First-principles data

Cd$_5$Hg$_2$Se$_2$Te$_5$ [No. 160]; Stillinger-Weber (force field); elastic constant C$_{44}$: 18.09 GPa; ν (Hill average): 0.307; polycrystalline longitudinal sound velocity: 3.324 km s⁻¹; S-wave velocity of the polycrystalline material: 1.754 km s⁻¹; Debye temperature from elastic wave velocities: 183.7 K
TaW4TiN6 [P-6m2]; DFT-PBEsol; atomic volume: 10.1 Å³/atom